We ran HSE06@PBE on a 2D form of Ga3TeS2 (+0.75% in-plane uniaxial strain perpendicular to the shortest lattice vector) and found that its calculated band-gap energy is 2.33 eV.